Calculated properties

[DFT-r2SCAN] CsPtF6 in R-3m, (11-20) surface, 4.0 Å film: work function φ = 8.09 eV
[DFT-HSE06] HfPo in P63/mmc, (11-20) surface, 7.4 Å film: work function φ = 3.61 eV
[DFT (LDA)] yttrium gallium iodide YGaI4 in C2/m, two-dimensional (2D) nanosheet, 1-layer-thick film (remark: doubtful): CBM effective mass = 0.59 mₑ
[SOGGA] titanium germanide Ti5Ge3 in P6_3/mcm, substitutional Lu on the Ti site (Lu_Ti) (15-fold site), 1-in-20 replacement: density of states N(E) averaged over approximately EF ± 0.4 eV = 0.746 states/eV per atom